First-principles data

Formula & Symmetry & Method & Volume [Å³ per atom] \\
\hline
cubic Ba$_3$InO & No. 221 & r²SCAN & 33.3 \\